Computed values

Task: estimate the r2SCAN+rVV10 result for initially unpassivated rhodium (100) surface with nitrogen adsorbed to an areal density of 0.9 atoms/nm² (in-plane supercell area: 1.15 nm2) (remark: from a provisional projection; its electronic state is in doubt).
Answer: mean ICOHP of the intact back bonds to Rh before the modification (surface Rh bonded to 1 N of the added atoms) -1.33 eV and mean ICOHP of the intact back bonds to Rh after the modification (surface Rh bonded to 1 N of the added atoms) -1.12 eV